tetragonal TiWCu (P4/nmm, No. 129), biaxial ε∥ = +2.4%, (110) plane by r2SCAN → DOS near EF (about ±0.2 eV) 0.508 states/eV per atom, direction-averaged Drude plasma frequency 4.260 eV, orientationally averaged ρλ figure of merit 12.63 10⁻¹⁶ Ω m², E(ε) − E(0) 16.68 meV per atom, average in-plane normal stress (+ tensile, − compressive) 7.299 GPa
trigonal In₇Sn₂ (P-31m, No. 162), biaxial ε∥ = +0.8%, (11-20) plane by PBEsol (remark: doubtful) → DOS near EF (about ±0.2 eV) 0.449 states/eV per atom
1T-TiS₂, -2% strain applied along the [11-20] axis by rVV10 → DOS near EF (about ±0.2 eV) 0.160 states/eV per atom, average electron speed at the Fermi level 2.675 10⁵ m/s, E(ε) − E(0) 3.109 meV per atom, uniaxial tensile stress (negative in compression) -2.572 GPa
tetragonal TiSn₂ (I4/mcm, No. 140) by LDA → DOS near EF (about ±0.2 eV) 0.613 states/eV per atom